With r2SCAN+U, we obtain for Ba₂MnCrO₆ (barium manganese chromium oxide) (Fm-3m) a ΔE_f of -2.46 eV per atom. Calculations on ThFe₂Si₂ (thorium iron silicide) (I4/mmm) (nonmagnetic calculation) with r2SCAN yield a ΔE_f of -0.51 eV per atom. Calculations on Ni₃Be₈B (nickel beryllium boride) (R3m) with r2SCAN yield a shear modulus G of 160 GPa and a Young's modulus E of 368 GPa. Calculations on RbSbAs (C2/m) with r2SCAN+rVV10 yield a ΔE_f of -0.43 eV per atom. Calculations on BaCr₂F₆ (barium chromium fluoride) (I4₁22) with r2SCAN+U yield a calculated energy gap of 3.06 eV. With r2SCAN, we obtain for Mn₃InCr₂O₉ (manganese indium chromium oxide) (P6₃cm) a net magnetic moment μ of 0.67 μB per atom. With r2SCAN, we obtain for Mn₂BeB₂ (manganese beryllium boride) (Immm) a maximum atomic magnetic moment μ_max of 2.01 μ_B, a magnetization of 1.11 T, an absolute DOS spin polarization at E_F of 20 % and a min(E_non-FM) − E_FM of 104 meV per magnetic atom. With r2SCAN+rVV10, we obtain for Na₂HgCl₄ (sodium tetrachloromercurate(II)) (Cmmm) a mass density of 3.78 g/cm³, an energy relative to the most stable decomposition products of 12 meV atom⁻¹ and a cohesive energy of 2.76 eV per atom.